Simulation summary

PBEsol run on Sn2PtS5Se, sheet finished: calculated widest gap near the Fermi level = 1.424 eV, calculated gap between filled and empty levels = 1.424 eV